Simulation summary

α-quartz SiO2(0001) with 9.7 geminal silanols per nm², etch step (*O)2SiF2 + HBr(g) → (*O)SiBrF2 + *OH (HBr breaking the Si-O back bond), 1.44 nm² cell / HSE06-D3(BJ)//r²SCAN+rVV10 with a ωB97M-V cluster correction (remark: r2SCAN+rVV10 missed its lab check on barriers) / activation barrier (from the adsorbed state) 1.81 eV / transition-state energy (relative to the separated reactants) 1.30 eV / reverse barrier 0.57 eV